When substitutional carbon (C_O) near the interface in an amorphous SiO2-on-InGaZnO4 stack, both layers amorphous (within non-crystalline InGaZnO4, 5.4 Å from interface no. 1) is calculated with TASK (remark: one site in one model; a metastable level in HSE06; the glass itself may hold the carrier; includes a wider rearrangement of the stack; an unsure charge correction; the same calculation in HSE06 missed its lab check), the Fermi level above the amorphous InGaZnO4 VBM at which charge states +3 and +2 have equal formation energy is 1.54 eV.
When N on O's site near the interface of amorphous Al2O3 on amorphous InGaZnO4 (2.5 Å into the amorphous InGaZnO4 from interface 1) is calculated with TASK (remark: one site in one model; includes a wider rearrangement of the stack; the same calculation in HSE06 missed its lab check), the Fermi level above the amorphous InGaZnO4 VBM at which charge states +5 and -1 have equal formation energy is 1.13 eV.